Q: What does AFQMC on cohesion (with the RPA's size correction) give for AlCuS4Zn2 (space group No. 121)?
A: The E_coh (AFQMC) is 3.78 eV per atom and the proportion of the cohesion energy arising from correlation effects is 38 %.

Task: estimate the AFQMC on cohesion (with the RPA's size correction) result for Li2BaGeSe4 (space group I-42m).
Answer: E_coh (AFQMC) 3.803 eV per atom and proportion of the cohesion energy arising from correlation effects 36 %

Task: estimate the AFQMC on cohesion (with the RPA's size correction) result for cubic AlF6K2Li (space group No. 225).
Answer: E_coh (AFQMC) 4.744 eV per atom and proportion of the cohesion energy arising from correlation effects 26 %

Q: What does AFQMC on cohesion (with the RPA's size correction) give for Mg4O5Zn (space group No. 12)?
A: The E_coh (AFQMC) is 4.88 eV per atom and the proportion of the cohesion energy arising from correlation effects is 32 %.

When PbS (Fm-3m) is measured, the cohesive energy is 2.95 eV per atom (heats of formation).
Task: estimate the AFQMC on cohesion (with the RPA's size correction) result for galena (PbS) (space group Fm-3m).
Answer: E_coh (AFQMC) 3.78 eV per atom and proportion of the cohesion energy arising from correlation effects 54 %

Task: estimate the AFQMC on cohesion (with the RPA's size correction) result for anti-K2NiF4-type OSb2Sr4.
Answer: E_coh (AFQMC) 3.924 eV per atom and proportion of the cohesion energy arising from correlation effects 38 %

Task: estimate the AFQMC on cohesion (with the RPA's size correction) result for InAlN2 (space group Pmc21).
Answer: E_coh (AFQMC) 4.80 eV per atom and proportion of the cohesion energy arising from correlation effects 44.1 %

Q: What does AFQMC on cohesion (with the RPA's size correction) give for lithium calcium germanate (space group No. 121)?
A: The E_coh (AFQMC) is 5.01 eV per atom and the proportion of the cohesion energy arising from correlation effects is 34.8 %.

Task: estimate the AFQMC on cohesion (with the RPA's size correction) result for lithium zinc orthogermanate (space group No. 7).
Answer: E_coh (AFQMC) 4.563 eV per atom and proportion of the cohesion energy arising from correlation effects 36 %

Q: What does AFQMC on cohesion (with the RPA's size correction) give for CaNa2O2 (space group No. 164)?
A: The E_coh (AFQMC) is 3.939 eV per atom and the proportion of the cohesion energy arising from correlation effects is 39 %.

Task: estimate the AFQMC on cohesion (with the RPA's size correction) result for HgSe4SiTl2 (space group No. 121).
Answer: E_coh (AFQMC) 3.03 eV per atom and proportion of the cohesion energy arising from correlation effects 51 %

Task: estimate the AFQMC on cohesion (with the RPA's size correction) result for chalcopyrite BCuS2.
Answer: E_coh (AFQMC) 4.424 eV per atom and proportion of the cohesion energy arising from correlation effects 44 %